Calculated properties

Calculations on the yttrium zirconium oxide YZr4O9 (P1) (pressurized to 2.5 GPa) with r²SCAN yield a lowest q = 0 optical phonon frequency ν_opt (minus sign if imaginary) of 99.72 1/cm.